{"formula": "Sc2Ru3Si (scandium ruthenium silicide)", "sg": "P6_3/mmc", "xc": "r2SCAN meta-GGA", "field gradient Vzz (Sc) [×10²¹ V/m²]": -0.25, "field gradient's asymmetry (Sc)": 0.00, "quadrupole coupling size (Sc) [MHz]": 1.33, "highest NQR line (Sc) [MHz]": 0.285, "field gradient Vzz (Ru) [×10²¹ V/m²]": -9.24, "field gradient's asymmetry (Ru)": 0.66}
{"formula": "LuVO4 (lutetium vanadium oxide)", "sg": "P4/nbm", "xc": "r2SCAN meta-GGA", "mean Bader basin volume (Lu) [Å³]": 11.5, "mean Bader basin volume (V) [Å³]": 6.7, "mean Bader basin volume (O) [Å³]": 12.2}